{"compound": "reaction Zr(cyclo[CCHCHCHCH])(N(CH3)2)3* → Zr(N(CH3)2)3* + cyclo[CCHCHCHCH]* on Al-terminated D023-ZrAl3(110)", "method": "harmonic transition-state theory on rev-vdW-DF2", "remark": "this method missed its lab check on barriers", "log₁₀ of the forward rate constant k_f (s⁻¹) at 200 °C": 4.9, "log₁₀ of the forward rate constant k_f (s⁻¹) at 300 °C": 6.2, "log₁₀ of the forward rate constant k_f (s⁻¹) at 400 °C": 7.1, "log10 of the site-normalized backward rate constant in s⁻¹ at unit coverages, 300 °C": 5.7}
{"compound": "reaction Ru(cymene)(chd)* + O* → Ru(chd)* + cyclo[C(CH(CH3)2)CH(O)CHC(CH3)CHCH]* on Ru(0001) precovered with 5.0 O per nm²", "system": "1.59 nm² cell, chd: 1,3-cyclohexadiene, cymene: p-cymene", "method": "harmonic transition-state theory on RPBE//rev-vdW-DF2", "remark": "only an estimate, as no saddle converged; may be too fast, as any rise to the separated fragments isn't counted", "log10 of the forward reaction rate per site in s⁻¹ at unit coverages and 200 °C": -10.2, "log10 of the forward reaction rate per site in s⁻¹ at unit coverages and 300 °C": -6.3, "log10 of the forward reaction rate per site in s⁻¹ at unit coverages and 400 °C": -3.5}
{"compound": "SiH3N(CH3)2* → SiH2N(CH3)2* + H* step on Si-terminated t-WSi2(112) at a N(CH3)2 precoverage of 4.0 nm⁻²", "system": "1.24 nm² cell", "method": "harmonic transition-state theory on r²SCAN+rVV10//rev-vdW-DF2", "remark": "the same calculation in rev-vdW-DF2 missed its lab check on clean surfaces' barriers; may be too fast, as any rise to the separated fragments isn't counted", "log₁₀ of the forward rate constant k_f (s⁻¹) at 200 °C": -1.0, "log₁₀ of the forward rate constant k_f (s⁻¹) at 300 °C": 1.2, "log₁₀ of the forward rate constant k_f (s⁻¹) at 400 °C": 2.7, "log10(reaction probability per collision from the gas) at 300 °C, site blocking by the layer ignored": -12.0}
{"compound": "Al(CH3)2I* → Al(CH3)2* + I* on η2-CuAl(001) (Al/Cu-terminated, axis convention b < c < a)", "method": "harmonic transition-state theory on rev-vdW-DF2", "remark": "this method missed its lab check on barriers", "log₁₀ of the forward rate constant k_f (s⁻¹) at 200 °C": 8.7, "log₁₀ of the forward rate constant k_f (s⁻¹) at 300 °C": 9.4, "log₁₀ of the forward rate constant k_f (s⁻¹) at 400 °C": 10.0, "log10 of the site-normalized backward rate constant in s⁻¹ at unit coverages, 300 °C": 9.4, "log10 of the fraction of gas-phase collisions with the surface that lead to reaction at 300 °C": 0.0}
{"compound": "the reaction Mo(EtCp)* → Mo* + (EtCp)* on Mo(110)", "method": "harmonic transition-state theory on rev-vdW-DF2", "remark": "this method missed its lab check on barriers; an adsorbate's ring lies on the surface, and has nearly left its metal", "log₁₀ of the forward rate constant k_f (s⁻¹) at 200 °C": 9.8, "log₁₀ of the forward rate constant k_f (s⁻¹) at 300 °C": 10.4, "log₁₀ of the forward rate constant k_f (s⁻¹) at 400 °C": 10.8}
{"compound": "Hacac* → acac* + H* on the Co/Si-terminated CoSi2(110) surface", "system": "Hacac: acetylacetone (enol), acac: acetylacetonate", "method": "harmonic transition-state theory on r²SCAN+rVV10//rev-vdW-DF2", "remark": "the same calculation in rev-vdW-DF2 missed its lab check on barriers", "log₁₀ of the forward rate constant k_f (s⁻¹) at 200 °C": 8.7, "log₁₀ of the forward rate constant k_f (s⁻¹) at 300 °C": 9.5, "log₁₀ of the forward rate constant k_f (s⁻¹) at 400 °C": 10.2, "log10 of the site-normalized backward rate constant in s⁻¹ at unit coverages, 300 °C": 3.8, "log10 of the fraction of gas-phase collisions with the surface that lead to reaction at 300 °C": 0.0}
{"compound": "the reaction MoF6* → MoF5* + F* on Si-terminated Mo3Si(110) precovered with 14.8 H per nm²", "system": "1.35 nm² cell", "method": "harmonic transition-state theory on rev-vdW-DF2", "remark": "this method missed its lab check on clean surfaces' barriers; may be too fast, as any rise to the separated fragments isn't counted", "log₁₀ of the forward rate constant k_f (s⁻¹) at 200 °C": 8.8, "log₁₀ of the forward rate constant k_f (s⁻¹) at 300 °C": 9.5, "log₁₀ of the forward rate constant k_f (s⁻¹) at 400 °C": 9.9}
{"compound": "CH3CH2OH* → CH3CHOH* + H* on Rh(111) at a MeCp precoverage of 1.9 nm⁻²", "system": "1.57 nm² cell", "method": "harmonic transition-state theory on optB88-vdW//rev-vdW-DF2", "remark": "the same calculation in rev-vdW-DF2 missed its lab check on clean surfaces' barriers", "log₁₀ of the forward rate constant k_f (s⁻¹) at 200 °C": 6.5, "log₁₀ of the forward rate constant k_f (s⁻¹) at 300 °C": 7.6, "log₁₀ of the forward rate constant k_f (s⁻¹) at 400 °C": 8.5, "log10 of the site-normalized backward rate constant in s⁻¹ at unit coverages, 300 °C": 7.3}
{"compound": "reaction Ir(C2H4)2(Cp)* → Ir(cyclo[CCHCHCHCH])(C2H4)2* + H* on Ir(211) precovered with 7.7 CO per nm²", "system": "1.82 nm² cell", "method": "harmonic transition-state theory on r²SCAN+rVV10//rev-vdW-DF2", "remark": "the same calculation in rev-vdW-DF2 missed its lab check on clean surfaces' barriers; the barrier may be far too high, as the top wasn't joined to the reactant; no saddle, as the path falls straight to the products; may be too fast, as any rise to the separated fragments isn't counted", "log₁₀ of the forward rate constant k_f (s⁻¹) at 200 °C": 1.0, "log₁₀ of the forward rate constant k_f (s⁻¹) at 300 °C": 2.9, "log₁₀ of the forward rate constant k_f (s⁻¹) at 400 °C": 4.3}
{"compound": "dissociation of adsorbed RuCl2(CO)3 into RuCl(CO)3* and Cl* on Al-terminated RuAl(100) bearing 3.7 C2H5 per nm²", "system": "1.07 nm² cell", "method": "harmonic transition-state theory on optB88-vdW//rev-vdW-DF2", "remark": "the same calculation in rev-vdW-DF2 missed its lab check on clean surfaces' barriers; the layer rearranges into a higher form than its reference, and a lower one may exist; may be too fast, as any rise to the separated fragments isn't counted", "log₁₀ of the forward rate constant k_f (s⁻¹) at 200 °C": 6.6, "log₁₀ of the forward rate constant k_f (s⁻¹) at 300 °C": 7.7, "log₁₀ of the forward rate constant k_f (s⁻¹) at 400 °C": 8.4, "log10(reaction probability per collision from the gas) at 300 °C, site blocking by the layer ignored": 0.0}
{"compound": "the reaction Hf(MeCp)(NH3)* → Hf(MeCp)(NH2)* + H* on Hf/N-terminated HfN(100)", "method": "harmonic transition-state theory on r²SCAN+rVV10//rev-vdW-DF2", "remark": "the same calculation in rev-vdW-DF2 missed its lab check on barriers; the barrier may be too low, as DFT didn't follow the whole path", "log₁₀ of the forward rate constant k_f (s⁻¹) at 200 °C": 11.5, "log₁₀ of the forward rate constant k_f (s⁻¹) at 300 °C": 11.6, "log₁₀ of the forward rate constant k_f (s⁻¹) at 400 °C": 11.6, "log10 of the site-normalized backward rate constant in s⁻¹ at unit coverages, 300 °C": -8.9}
{"compound": "reaction Al(CH3CH(CH2)CH3)3* → Al(CH3CH(CH2)CH3)2* + CH3CH(CH2)CH3* on Al/Ni-terminated NiAl(110) precovered with 1.2 iPr-dad per nm²", "system": "1.64 nm² cell, iPr-dad: 1,4-diisopropyl-1,4-diazabutadiene", "method": "harmonic transition-state theory on r²SCAN+rVV10//rev-vdW-DF2", "remark": "the same calculation in rev-vdW-DF2 missed its lab check on clean surfaces' barriers; may be too fast, as any rise to the separated fragments isn't counted", "log₁₀ of the forward rate constant k_f (s⁻¹) at 200 °C": 8.9, "log₁₀ of the forward rate constant k_f (s⁻¹) at 300 °C": 9.2, "log₁₀ of the forward rate constant k_f (s⁻¹) at 400 °C": 9.4}
{"compound": "reaction Ni(CO)* → Ni* + CO* on Ni-terminated δ-Ni2Si(100) (axes b < a < c) precovered with 15.3 Si per nm²", "system": "1.05 nm² cell", "method": "harmonic transition-state theory on RPBE//rev-vdW-DF2", "remark": "the barrier may be far too high, as the path may not begin at the reactant's lowest pose", "log₁₀ of the forward rate constant k_f (s⁻¹) at 200 °C": 0.1, "log₁₀ of the forward rate constant k_f (s⁻¹) at 300 °C": 2.2, "log₁₀ of the forward rate constant k_f (s⁻¹) at 400 °C": 3.6}
{"compound": "Al(N(CH3)2)3Cl* decomposition to Al(N(CH3)2)3* + Cl* on the Al termination of Ni2Al3(10-11)", "method": "harmonic transition-state theory on optB88-vdW//rev-vdW-DF2", "remark": "the same calculation in rev-vdW-DF2 missed its lab check on barriers", "log₁₀ of the forward rate constant k_f (s⁻¹) at 200 °C": 5.2, "log₁₀ of the forward rate constant k_f (s⁻¹) at 300 °C": 6.8, "log₁₀ of the forward rate constant k_f (s⁻¹) at 400 °C": 7.9, "log10 of the site-normalized backward rate constant in s⁻¹ at unit coverages, 300 °C": 0.7}
{"compound": "SiH4* → SiH3* + H* step on a CoSi(100) slab with Co/Si termination and 3.2 Me-amd per nm² already adsorbed", "system": "1.56 nm² cell, Me-amd: N,N'-dimethylacetamidinate", "method": "harmonic transition-state theory on optB88-vdW//rev-vdW-DF2", "remark": "the same calculation in rev-vdW-DF2 missed its lab check on clean surfaces' barriers; it may split as it lands; the layer has a lower arrangement that the search missed", "log₁₀ of the forward rate constant k_f (s⁻¹) at 200 °C": 9.9, "log₁₀ of the forward rate constant k_f (s⁻¹) at 300 °C": 10.5, "log₁₀ of the forward rate constant k_f (s⁻¹) at 400 °C": 10.9}
{"compound": "the reaction Ta(CH3)(NH)Cl* → Ta(NH)Cl* + CH3* on N-terminated ε-TaN(10-11)", "method": "harmonic transition-state theory on optB88-vdW//rev-vdW-DF2", "remark": "the same calculation in rev-vdW-DF2 missed its lab check on barriers", "log₁₀ of the forward rate constant k_f (s⁻¹) at 200 °C": 4.3, "log₁₀ of the forward rate constant k_f (s⁻¹) at 300 °C": 5.9, "log₁₀ of the forward rate constant k_f (s⁻¹) at 400 °C": 7.0, "log10 of the site-normalized backward rate constant in s⁻¹ at unit coverages, 300 °C": 7.0}
{"compound": "reaction Ti(CH3CH(CH2)CH3)CpCl2* → TiCpCl2* + CH3CH(CH2)CH3* on Al-terminated Al3Ti(110)", "method": "harmonic transition-state theory on RPBE//rev-vdW-DF2", "remark": "an adsorbate's ring lies on the surface, and has nearly left its metal; the saddle is mainly another motion than the bond's breaking", "log₁₀ of the forward rate constant k_f (s⁻¹) at 200 °C": 7.1, "log₁₀ of the forward rate constant k_f (s⁻¹) at 300 °C": 8.2, "log₁₀ of the forward rate constant k_f (s⁻¹) at 400 °C": 9.0}
{"compound": "CuO(cod)* → CuO* + cod* step on the (111) facet of Cu", "system": "cod: 1,5-cyclooctadiene", "method": "harmonic transition-state theory on optB88-vdW//rev-vdW-DF2", "remark": "the same calculation in rev-vdW-DF2 missed its lab check on barriers; the saddle has no imaginary mode on a rigid slab", "log₁₀ of the forward rate constant k_f (s⁻¹) at 200 °C": 2.5, "log₁₀ of the forward rate constant k_f (s⁻¹) at 300 °C": 4.4, "log₁₀ of the forward rate constant k_f (s⁻¹) at 400 °C": 5.8, "log10 of the site-normalized backward rate constant in s⁻¹ at unit coverages, 300 °C": 12.2}
{"compound": "surface reaction SiH4_ads + I_ads → SiH3_ads + HI_ads on Si-terminated Mo5Si3(110)", "method": "harmonic transition-state theory on RPBE//rev-vdW-DF2", "remark": "the barrier may be too low, as DFT didn't follow the whole path; a much lower path may exist", "log10 of the forward reaction rate per site in s⁻¹ at unit coverages and 200 °C": -8.7, "log10 of the forward reaction rate per site in s⁻¹ at unit coverages and 300 °C": -4.7, "log10 of the forward reaction rate per site in s⁻¹ at unit coverages and 400 °C": -1.9, "log10 of the site-normalized backward rate constant in s⁻¹ at unit coverages, 300 °C": 6.0}
{"compound": "reaction Mo(N(CH3)2)3* → Mo(N(CH3)2)2* + N(CH3)2* on Mo/Si-terminated tetragonal MoSi2(110)", "method": "harmonic transition-state theory on r²SCAN+rVV10//rev-vdW-DF2", "remark": "the same calculation in rev-vdW-DF2 missed its lab check on barriers", "log₁₀ of the forward rate constant k_f (s⁻¹) at 200 °C": 2.1, "log₁₀ of the forward rate constant k_f (s⁻¹) at 300 °C": 3.9, "log₁₀ of the forward rate constant k_f (s⁻¹) at 400 °C": 5.1, "log10 of the site-normalized backward rate constant in s⁻¹ at unit coverages, 300 °C": 4.0}
{"compound": "reaction Hacac* → acac* + H* on Ni/Si-terminated NiSi(010) (axes b < a < c)", "system": "Hacac: acetylacetone (enol), acac: acetylacetonate", "method": "harmonic transition-state theory on RPBE//rev-vdW-DF2", "log₁₀ of the forward rate constant k_f (s⁻¹) at 200 °C": 10.8, "log₁₀ of the forward rate constant k_f (s⁻¹) at 300 °C": 11.2, "log₁₀ of the forward rate constant k_f (s⁻¹) at 400 °C": 11.5, "log10 of the site-normalized backward rate constant in s⁻¹ at unit coverages, 300 °C": 1.8, "log10 of the fraction of gas-phase collisions with the surface that lead to reaction at 300 °C": -4.4}